Computed values

W2O13P3 (P-1) by r2SCAN+U => shear modulus G 28.2 GPa, Young's modulus of elasticity 70.4 GPa, transverse contraction ratio 0.25, crystallographic density D_x 4.25 g/cc, incompressibility K 25.0 GPa, universal elastic anisotropy (A_U) 7.2
Cr2AlMnSe6 (R3) by r²SCAN => shear modulus G 30.7 GPa, Young's modulus of elasticity 81.6 GPa, transverse contraction ratio 0.33, crystallographic density D_x 5.35 g/cc, incompressibility K 78.9 GPa, universal elastic anisotropy (A_U) 0.47
Zn2TaMg (P4/mmm) by r²SCAN => shear modulus G 62.1 GPa, Young's modulus of elasticity 155 GPa, transverse contraction ratio 0.25, crystallographic density D_x 8.65 g/cc, incompressibility K 101 GPa, universal elastic anisotropy (A_U) 1.8
RhTi2Te4 (C2/m) by r²SCAN => shear modulus G 38.9 GPa, Young's modulus of elasticity 97.7 GPa, transverse contraction ratio 0.25, crystallographic density D_x 7.12 g/cc, incompressibility K 65.4 GPa, universal elastic anisotropy (A_U) 0.52
Sc3Zn11 (Immm) by r²SCAN => shear modulus G 37.3 GPa, Young's modulus of elasticity 98.6 GPa, transverse contraction ratio 0.32, crystallographic density D_x 6.33 g/cc, incompressibility K 91.9 GPa, universal elastic anisotropy (A_U) 2.6
Zr2CaSrO6 (Cmmm) by r²SCAN => shear modulus G 96.9 GPa, Young's modulus of elasticity 242 GPa, transverse contraction ratio 0.25, crystallographic density D_x 4.96 g/cc, incompressibility K 156 GPa, universal elastic anisotropy (A_U) 0.22
Zn5Sm (P6/mmm) by r²SCAN => shear modulus G 50.7 GPa, Young's modulus of elasticity 128 GPa, transverse contraction ratio 0.26, crystallographic density D_x 7.81 g/cc, incompressibility K 89.3 GPa, universal elastic anisotropy (A_U) 0.43
Pd3Ge (Cmcm) by r²SCAN => shear modulus G 39.9 GPa, Young's modulus of elasticity 111 GPa, transverse contraction ratio 0.39, crystallographic density D_x 10.9 g/cc, incompressibility K 157 GPa, universal elastic anisotropy (A_U) 1.8
GaPt4Sc2Si (Amm2) by r²SCAN => shear modulus G 67.7 GPa, Young's modulus of elasticity 180 GPa, transverse contraction ratio 0.33, crystallographic density D_x 12.4 g/cc, incompressibility K 175 GPa, universal elastic anisotropy (A_U) 1.4
Zr2Ti3In3 (Immm) by r²SCAN => shear modulus G 48.8 GPa, Young's modulus of elasticity 125 GPa, transverse contraction ratio 0.29, crystallographic density D_x 6.83 g/cc, incompressibility K 97.1 GPa, universal elastic anisotropy (A_U) 1.4
ThNa2As2 (P-3m1) by r2SCAN+rVV10 => shear modulus G 30.3 GPa, Young's modulus of elasticity 75.2 GPa, transverse contraction ratio 0.24, crystallographic density D_x 5.45 g/cc, incompressibility K 47.6 GPa, universal elastic anisotropy (A_U) 0.21
CuRh2Fe (Fm-3m) by r²SCAN => shear modulus G 74.3 GPa, Young's modulus of elasticity 200 GPa, transverse contraction ratio 0.34, crystallographic density D_x 10.4 g/cc, incompressibility K 212 GPa, universal elastic anisotropy (A_U) 3.0